Computed values

Task: estimate the r2SCAN+U result for Li₂MgNi₂O₅ [Cm].
Answer: calculated band gap 0.00 eV

Task: estimate the hybrid DFT (HSE06) result for Sr₂ZrGeO₆ [Fm3̄m].
Answer: calculated band gap 5.93 eV

Q: What does DFT (r2SCAN) give for NaPdH3 [Pm-3m]?
A: The Bader charge of H is -0.27 e.

Q: What does DFT (r2SCAN) give for CoNiPt₂ [P4/mmm]?
A: The largest atomic moment is 2.22 μB, the magnetisation is 0.83 T, the size of the spin polarisation at Fermi level is 59 % and the lead of parallel spins over the best other order is 49 meV per magnetic atom.